DFT results

compound	space group	case	theory	remark	result
Si5C3	Pm	at 6 GPa	PBEsol	-	density of states within about 0.2 eV of the Fermi level 0.233 states/eV per atom
VSnSe2S2	P3m1	-1.5% uniaxial strain along [1-100]	optB88-vdW	-	density of states within about 0.2 eV of the Fermi level 0.370 states/eV per atom; spin polarisation near the Fermi level 74.50 %; largest spin moment on one atom 1.174 μB
WMoB2	I-4m2	-	PBEsol	-	density of states within about 0.2 eV of the Fermi level 0.329 states/eV per atom
CdSn3O4	Pm-3m	-	PW91	-	density of states within about 0.2 eV of the Fermi level 0.116 states/eV per atom
Janus PtSSe	P3m1	-	PBEsol	doubtful	density of states within about 0.2 eV of the Fermi level 0.163 states/eV per atom
NbPtS4	P2/m	-	PBE+D3(BJ)	-	density of states within about 0.2 eV of the Fermi level 0.615 states/eV per atom
P2Pd	I4/mmm	-	LDA	-	density of states within about 0.2 eV of the Fermi level 0.527 states/eV per atom; mean Fermi velocity 5.500 10⁵ m/s
tetragonal dimolybdenum boride	I4/mcm	+1% biaxial strain in the (001) plane	LDA	-	density of states within about 0.2 eV of the Fermi level 0.739 states/eV per atom
titanium digermanide	I4/mmm	-	PW91	-	density of states within about 0.2 eV of the Fermi level 0.911 states/eV per atom; mean Fermi velocity 4.217 10⁵ m/s
ZrSnS2Se2	Cm	+2.4% biaxial strain in the (100) plane	LDA	-	density of states within about 0.2 eV of the Fermi level 0.225 states/eV per atom; energy relative to the unstrained cell 9.465 meV/atom; mean in-plane stress, positive in tension 2.625 GPa
Zr2Ti2CN3	R-3m	-0.75% biaxial strain in the (0001) plane	TPSS	-	density of states within about 0.2 eV of the Fermi level 0.329 states/eV per atom
La2Ir2Ga3Sb3	Cm	+1% biaxial strain in the (001) plane	vdW-DF-cx	-	density of states within about 0.2 eV of the Fermi level 0.354 states/eV per atom